DFT results

LDA predicts that polar orthorhombic (Pca21) ZrO2 with Ca on 3.12% of the cation sites and Nb on 6.25% of the cation sites (stress-free, one quasi-random Zr29Nb2CaO64 cell, uniform polarization reversal with the polar and spacer layers swapping roles) (remark: not checked against measurements) has an E_reversed − E_initial (dopants fixed in place) of -0.1 meV per formula unit and a half of the polarisation reversal 2P_s along the c-axis of 56.9 μC cm⁻².
LDA gives Sr,Ta-codoped polar orthorhombic ZrO2 (Pca2₁) with 6.25% Sr and 12.5% Ta on the cation sites (stress-free, one Zr26Ta4Sr2O64 SQS, homogeneous ferroelectric reversal along the tetragonal-mediated path) (remark: not checked against measurements; the tetragonal structure is distorted) an E_reversed − E_initial (dopants fixed in place) of -11.6 meV per formula unit and a half of the polarisation reversal 2P_s along the c-axis of 53.2 μC cm⁻².
r2SCAN predicts that polar orthorhombic (Pca21) Hf0.5Zr0.5O2 with La on 6.25% of the cation sites and H on 3.12% of the anion sites (no applied stress, Hf15Zr15La2O62H2 quasirandom supercell (one configuration), homogeneous reversal via polar-spacer layer interchange) (remark: not checked against measurements) has an E_reversed − E_initial (dopants fixed in place) of 33.4 meV per formula unit and a half of the polarisation reversal 2P_s along the c-axis of 47.9 μC cm⁻².
PBEsol gives polar orthorhombic (Pca21) HfO2 with Gd on 12.5% of the cation sites and F on 6.25% of the anion sites (no applied stress, Hf28Gd4O60F4 quasirandom supercell (one configuration), homogeneous reversal via polar-spacer layer interchange) (remark: not checked against measurements) an E_reversed − E_initial (dopants fixed in place) of 71.5 meV per formula unit and a half of the polarisation reversal 2P_s along the c-axis of 49.0 μC cm⁻².
r2SCAN+rVV10 predicts that Sr,Ta-codoped polar orthorhombic Hf0.5Zr0.5O2 (Pca2₁) with 6.25% Sr and 12.5% Ta on the cation sites (no applied stress, Hf13Zr13Ta4Sr2O64 quasirandom supercell (one configuration), homogeneous reversal via polar-spacer layer interchange) (remark: not checked against measurements) has an E_reversed − E_initial (dopants fixed in place) of 5.4 meV per formula unit and a half of the polarisation reversal 2P_s along the c-axis of 50.3 μC cm⁻².
PBEsol predicts that polar orthorhombic (Pca21) HfO2 with La on 6.25% of the cation sites, compensating vacancies on 1.56% of the O sites and uncompensated vacancies on 3.12% of the O sites (stress-free, one quasi-random Hf30La2O61 cell, uniform polarization reversal with the polar and spacer layers swapping roles) (remark: not checked against measurements; an electronic state is unsure) has an E_reversed − E_initial (dopants fixed in place) of 26.3 meV per formula unit and a half of the polarisation reversal 2P_s along the c-axis of 52.0 μC cm⁻².
r2SCAN gives Ba,Nb-codoped polar orthorhombic HfO2 (Pca2₁) with 3.12% Ba and 6.25% Nb on the cation sites (no applied stress, Hf29Nb2BaO64 quasirandom supercell (one configuration), homogeneous reversal via polar-spacer layer interchange) (remark: not checked against measurements) an E_reversed − E_initial (dopants fixed in place) of -1.7 meV per formula unit and a half of the polarisation reversal 2P_s along the c-axis of 51.5 μC cm⁻².